{"compound": "SrBe₂N₂", "space_group": "I4/mcm, no. 140", "method": "DD-r2SCANH with spin-orbit coupling", "calculated band gap [eV]": 3.80}
{"compound": "double perovskite Ca₂CoWO₆", "method": "PBEsol+DMFT at 600 K", "percentage of magnetic-ion-derived states at the poorer edge of the DMFT gap E_g, reported as 0 if E_g is zero or set by a wide band [%]": 3, "average long-lived magnetic moment of the Co atoms from DMFT [μ_B]": 2.8}
{"compound": "Ti₂Fe₂Co₂InSn", "space_group": "R3̄m, no. 166", "method": "DFT (r2SCAN)", "atomic volume [Å^3/atom]": 14.2}
{"compound": "CuNiF₇", "space_group": "P1̄, no. 2", "method": "DFT (PBE)", "atomic volume [Å^3/atom]": 11.8}